Calculated properties

bare tungsten(110), reaction Hhfac → C5HF6O2* + H* (by C-H scission; Hhfac = hexafluoroacetylacetone (enol)), simulation cell cross-section 1.13 nm² by r2SCAN+rVV10 => Bader partial charge on the reacting W atom in the transition-state structure 0.31 e, Bader partial charge on the reacting C atom in the transition-state structure -0.59 e, Bader partial charge on the reacting H atom in the transition-state structure -0.05 e
bare (001) surface of monoclinic WO<sub>3</sub>, reaction SiMe3(NMe2) → SiMe3* + NMe2* (dissociative adsorption), periodic surface cell, 1.08 nm² by r2SCAN+rVV10 => q<sub>Bader</sub> of the reacting W atom at the TS 3.13 e, q<sub>Bader</sub> of the reacting O atom at the TS -1.14 e, q<sub>Bader</sub> of the reacting Si atom at the TS 2.88 e, q<sub>Bader</sub> of the reacting N atom at the TS -1.17 e
α-cristobalite SiO2(101) with 4.9 single silanols per nm², reaction O-WF5* + H2O2 → O-WF4(OOH)* + HF (co-reactant's ligand exchange; following O-H* + WF6 → O-WF5* + HF; the grafted W is bonded to one O of the surface), 1.63 nm² cell by r2SCAN+rVV10 => q<sub>Bader</sub> of the reacting W atom at the TS 3.37 e, q<sub>Bader</sub> of the reacting F atom at the TS -0.72 e